{"formula": "monoclinic silver thiocyanate", "xc": "DFT-r2SCAN", "energy of formation [eV per atom]": 0.21, "measured": "formation enthalpy = 21.8 kcal/mol"}
{"formula": "intermetallic YAg5", "sg": "P6/mmm, hexagonal", "xc": "DFT-r2SCAN", "energy of formation [eV per atom]": -0.10}